DFT results

Compound  Space group  System  Functional  Remark  Result  expt.
Ge2Sb4SeTe7  P1  -  HSE06@PBE  -  computed widest gap near the Fermi level 0.438 eV; computed gap between filled and empty levels 0.438 eV  -
rutile manganese(II) fluoride  P4<sub>2</sub>/mnm  substitutional Fe impurity at the Mn site, 1 in 8  HSE  doubtful  computed widest gap near the Fermi level 3.589 eV  undoped MnF2 (rutile, P42/mnm): band gap 9.0 eV
Al<sub>8</sub>P<sub>7</sub>As  Cm  substitutional Sn impurity at the Al site (site 5 of 8), 12.5% Sn  GGA-PBE  -  computed widest gap near the Fermi level 0.379 eV; computed gap between filled and empty levels 0.000 eV  -
boron phosphide (BP)  Imm2  under -1.2% of biaxial strain in the (110) plane  HSE  -  computed widest gap near the Fermi level 1.810 eV; computed gap between filled and empty levels 1.810 eV  unstrained BP (F-43m): band gap 2.0 eV (298 K)
BiSbSeTe<sub>2</sub>  Cm  -  HSE  -  computed widest gap near the Fermi level 0.421 eV; computed gap between filled and empty levels 0.421 eV  -
ZrNBr  -  sheet  WC  -  computed widest gap near the Fermi level 1.699 eV; computed gap between filled and empty levels 1.699 eV  -
Mg<sub>3</sub>In<sub>2</sub>SiO<sub>8</sub>  P1  -  GGA-PBEsol  doubtful: it relaxed to a cell whose proportions differ from the given one's by over 8%  computed widest gap near the Fermi level 2.388 eV; computed gap between filled and empty levels 2.388 eV  -
Mg<sub>6</sub>ZnS<sub>7</sub>  R-3m  substitutional Al impurity at the Mg site (site 2 of 3), 5.56% Al  GGA-PBEsol  doubtful  computed widest gap near the Fermi level 1.712 eV  -
Zn2STe  R3m  Cu substituting for Zn (next to 3 S and 1 Te), 1 in 14  GGA-PBEsol  -  computed widest gap near the Fermi level 0.432 eV; computed gap between filled and empty levels 0.000 eV  undoped ZnS0.5Te0.5 (alloy): band gap 2.36 eV
coesite (SiO2)  C2/c  Al substituting for Si (site 1 of 2), 1 in 8  r²SCAN  -  computed widest gap near the Fermi level 6.136 eV; computed gap between filled and empty levels 0.000 eV  undoped SiO2 (phase not stated): band gap 9.0 eV (indirect)
BaSrZr<sub>2</sub>O<sub>6</sub>  Imm2  -  r²SCAN  -  computed widest gap near the Fermi level 4.144 eV; computed gap between filled and empty levels 4.144 eV  -
InScZnO<sub>4</sub>  R3m  substitutional Al impurity at the In site, 1 in 4  r2SCANh  -  computed widest gap near the Fermi level 3.307 eV; computed gap between filled and empty levels 3.307 eV  -
Hf3GeO8  P-43m  neutral F interstitial, 24-atom cell  HSE  -  computed widest gap near the Fermi level 5.367 eV; computed gap between filled and empty levels 0.000 eV; net spin moment of the cell 0.991 μB; largest spin moment on one atom 0.115 μB  -
Sn<sub>2</sub>GeSi<sub>3</sub>N<sub>8</sub>  Pm  -  HSE06@PBE  -  computed widest gap near the Fermi level 3.179 eV; computed gap between filled and empty levels 3.179 eV  -
hexagonal Na3P  P63/mmc  -  r²SCAN  -  computed widest gap near the Fermi level 1.008 eV; computed gap between filled and empty levels 1.008 eV  -
InAlP<sub>2</sub>  P3m1  substitutional Hg impurity at the Al site, 1 in 9  LDA  -  computed widest gap near the Fermi level 1.332 eV; computed gap between filled and empty levels 0.000 eV  Al0.5In0.5P (alloy, F-43m): smallest direct gap 2.61 eV (film, 6e+17 carriers per cm³, p-type cladding layer in laser structure, photoreflectance)